compound	space group	system	theory	remark	result
indium niobate	P2/c, no. 13	(001) in-plane biaxial strain of +2%, no out-of-plane cell relaxation	r2SCAN	doubtful: two programs disagree under PBEsol	ΔE vs. the undeformed cell 11.07 meV atom⁻¹
Tl2BiO5	C2/c, no. 15	ε_[100] = -2.25%, uniaxial	MACE-MPA-0 (machine-learned potential)	-	ΔE vs. the undeformed cell 1.310 meV atom⁻¹; stress along the uniaxial loading direction (positive for tension) -1.141 GPa
Cu2HgSnTe4	I-42m, no. 121	ε_[001] = -2.4%, uniaxial	PBEsol	-	ΔE vs. the undeformed cell 1.734 meV atom⁻¹; stress along the uniaxial loading direction (positive for tension) -0.756 GPa
HfTaV2C4	C2/m	+4.5% uniaxial strain along [100], other dimensions held	r2SCAN	-	ΔE vs. the undeformed cell 34.68 meV atom⁻¹; stress along the uniaxial loading direction (positive for tension) 23.30 GPa